2×1-reconstructed Si(100) with both atoms of each dimer terminated by one H apiece, reaction Si-H* + butanal → Si-(butanal·H)*, in-plane cell area 1.18 nm² by r2SCAN+rVV10 (remark: not checked against measurements) => adsorbed-product state energy with respect to the isolated reactants -1.85 eV